DFT results

## ZnGa2SSe3 (P1, #1), substitutional Au impurity at the Zn site (Au_Zn), 1 in every 5 substituted
HSE results
remark: doubtful: a missing or small moment may come from starting with too little spin, or none
theoretical widest gap near the Fermi level: 2.084 eV
theoretical gap between filled and empty levels: 0.000 eV

## V5Mo4Rh (P4/mmm, #123)
r²SCAN results
lattice constant a: 3.054 Å
lattice constant c: 15.20 Å
density: 8.684 g/cm³
mean distance to the nearest neighbour: 2.629 Å
shortest distance between two atoms: 2.600 Å

## Zr3Nb2MoN6 (P-6m2, #187), substitutional W impurity at the Nb site (W_Nb), 1 in every 8 substituted
HSE results
substitution energy: 2.26 eV

## Ta7VC8 (P-1, #2), neutral C-site vacancy (v_C) (site 3 of 4), 32-site supercell, all Δμ = 0 relative to the elemental phases
HSE results
remark: doubtful: it includes the strain energy of another functional's geometry
defect formation energy: 0.48 eV

## (11-20)-oriented MoRu7 surface (P-6m2, #187), 6.8 Å thin film
HISS results
work function: 4.41 eV

## SrAu4Sn (F-43m), neutral Sn vacancy, 24-atom cell, from the pure elements
vdW-DF3-opt1 results
remark: doubtful: it includes the strain energy of another functional's geometry
defect formation energy: 0.63 eV

## Bi2In3SbTe9 (Cm, #8), 2D sheet, 1-layer
HSE06+D3 results
ionization energy: 5.57 eV

## Pd5PbSb (P4/mmm)
r²SCAN results
volume: 17.9 Å³/atom

## (100)-oriented ordered Cd0.6Zn0.4S0.6Te0.4 surface (I-4m2, #119), 6.3 Å thin film
HSE results
mean distance to the nearest neighbour: 2.481 Å
distance between the film's outermost nuclei: 4.893 Å
shortest distance between two atoms: 2.307 Å

## (101)-oriented MnAu4Ag surface (P4/mmm, #123), 9.4 Å thin film
HSE results
remark: not the ground state
largest spin moment on one atom: 4.516 μB

## (100)-oriented Ag8Sb surface (I4/mmm, #139), 8.7 Å thin film
GGA-PBEsol results
surface energy: 1.04 J/m2

## NaAlP2Se6, 2D sheet
HISS results
ionization energy: 7.15 eV

## ordered GaTe0.5Se0.5 (Pnma, #62), 2D sheet, 1-layer
rVV10 results
electron affinity: 4.31 eV

## Ga2SbBi (P-4m2, #115), substitutional Sn impurity at the Bi site (Sn_Bi), 1 in every 8 substituted
PET-OMAD-S (machine-learned potential) results
substitution energy: 0.11 eV

## (010)-oriented Zr8CN2 surface (C2/m, #12), 3.8 Å thin film
GGA-PBEsol results
work function: 3.37 eV

## (100)-oriented HfCoSi3 surface (Cmmm, #65), 7.6 Å thin film
r²SCAN results
work function: 4.64 eV

## NbMoCuAl3 (P63mc, #186)
r²SCAN results
density: 6.369 g/cm³
mean distance to the nearest neighbour: 2.583 Å
lattice constant a: 5.075 Å
lattice constant c: 7.793 Å
mean distance from Nb to its 16 nearest neighbours: 2.946 Å
mean distance from Mo to its 16 nearest neighbours: 2.947 Å

## RuIr5Ga4 (P4/mmm, #123)
r2SCAN+SOC results
density of states within about 0.2 eV of the Fermi level: 0.475 states/eV per atom

## CuAgP2Se2 (Pmc21, #26)
HSEsol results
theoretical band gap: 0.00 eV

## ordered Ge0.375Sn0.375Si0.25 (Cm, #8)
HSE results
theoretical band gap: 0.63 eV

## ScRu2Ga2 (P4/mbm), (100) surface, 10.6 Å film
HSE results
theoretical band gap: 0.00 eV

## Sc2BiSbSe6 (Cm, #8)
rVV10 results
volume: 26.8 Å³/atom

## ordered K0.4Li0.6I (C2/m, #12), substitutional Mg impurity at the Li site (Mg_Li) (4-fold site), 1 in every 9 substituted
HSE results
substitution energy: 2.45 eV

## RuSn2 (I4/mcm, #140)
r²SCAN results
bulk modulus: 133 GPa

## CrCu3Se4 (P-43m, #215), substitutional Fe impurity at the Cr site (Fe_Cr), 1 in every 4 substituted
PBEsol+DMFT results
largest lasting moment of a d shell in the paramagnet: 2.677 μB
largest instantaneous moment of a d shell: 2.909 μB

## Ag2ZnTiSe4 (C2)
GGA-PBEsol results
remark: doubtful
hole mass (harmonic mean over directions): 0.841 m_e

## (110)-oriented Heusler ZrCu2In surface, 4.5 Å thin film
HSE results
work function: 3.95 eV

## Ti2PtNiAl2 (P-6m2, #187)
TM results
density of states within about 0.4 eV of the Fermi level: 0.811 states/eV per atom

## HfAuIn (P-6m2, #187), substitutional Ag impurity at the Au site (Ag_Au), 1 in every 12 substituted
r²SCAN results
lattice constant a: 4.686 Å
lattice constant c: 3.146 Å
mean distance from the doped site to its 3 nearest neighbours: 2.683 Å
change in volume per atom: 0.037 %

## (11-20)-oriented TiPo surface (P63/mmc, #194), 7.4 Å thin film
DFT-LDA results
density of states within about 0.4 eV of the Fermi level: 1.210 states/eV per atom

## SiTe2, substitutional Al impurity at the Si site (Al_Si) in a sheet, 1 in every 8 substituted
TPSS results
work function: 5.19 eV

## In2Al3P3Sb2 (R3m), (11-20) surface, 6.2 Å film
HISS results
theoretical smallest direct gap: 0.935 eV